Simulation summary

## In2HfSiO7 in #8
GGA-PBEsol results
lowest optical-branch frequency at the BZ center (negative for an imaginary mode): 75.07 1/cm

## Nb3Au in Pm-3n, Sc substituting for Au, 1 in 8
HSE12s results
density of states N(E) averaged over approximately E_F ± 0.4 eV: 0.953 states/eV per atom

## BiInSe3 in #62, (010) slab, slab thickness = 4.1 Å
HSE results
surface formation energy: 0.14 J m⁻²

## W4B3 in #12
GGA-PBEsol results
ΔE_f: -0.27 eV per atom

## Rh2AgSe4 in I41/amd, Te substituting for Se, 1 in 16
r²SCAN results
density of states N(E) averaged over approximately E_F ± 0.4 eV: 0.485 states/eV per atom

## NaNCO in R3m, P substituting for N, 1 in 8
LDA results
calculated largest energy gap near the Fermi level: 2.960 eV
calculated E_LUMO − E_HOMO: 2.960 eV

## Na2RuF6 in #162, neutral F-site vacancy (VF), 27-atom simulation cell
GGA-PBEsol results
density of states N(E) averaged over approximately E_F ± 0.4 eV: 0.464 states/eV per atom
spin polarisation near the Fermi level: -97.62 %
total spin moment m_s of the cell: 7 μ_B
largest atomic spin magnetic moment: 1.985 μ_B

## Ti2CoAl2 in #107, neutral Ti-on-Co antisite defect (TiCo), pure-element reservoirs, 25-atom supercell
LDA results
remark: doubtful: it includes the strain energy of another functional's geometry
defect formation energy: 1.44 eV